Simulation summary

DFT (r2SCAN) gives Pt3Ca2O8 in C2/m, No. 12 an electron effective mass mn* (density of states) of 4.1 m0, an effective conduction band density of states (300 K) of 2.1e+20 cm^-3, an E_CB2 − E_CB1 of 0.37 eV, a hole effective mass mh* of 5.4 m0, a hole DOS effective mass of 7.1 m0 and an effective density of states in the valence band at 300 K of 4.7e+20 cm^-3.
r2SCAN+U predicts that CrP2O6 in C2/c, No. 15 has an electron effective mass mn* (density of states) of 8.5 m0, an effective conduction band density of states (300 K) of 6.3e+20 cm^-3, an energy difference from the first conduction band to the next with the same spin of 1.16 eV, a hole effective mass mh* of 2.6 m0, a hole DOS effective mass of 5.3 m0 and an effective density of states in the valence band at 300 K of 3.1e+20 cm^-3.
r2SCAN+rVV10 gives Zn3K2Cl8 in C2/m, No. 12 an electron effective mass mn* (density of states) of 0.47 m0, an effective conduction band density of states (300 K) of 8.1e+18 cm^-3, an E_CB2 − E_CB1 of 1.16 eV, a hole effective mass mh* of 10 m0, a hole DOS effective mass of 16 m0 and an effective density of states in the valence band at 300 K of 1.6e+21 cm^-3.
r2SCAN+rVV10 predicts that Ca2TeI2 in P-3m1, No. 164 has an electron effective mass mn* (density of states) of 1.4 m0, an effective conduction band density of states (300 K) of 4.2e+19 cm^-3, an E_CB2 − E_CB1 of 1.33 eV, a hole effective mass mh* of 1.0 m0, a hole DOS effective mass of 2.2 m0 and an effective density of states in the valence band at 300 K of 8.2e+19 cm^-3.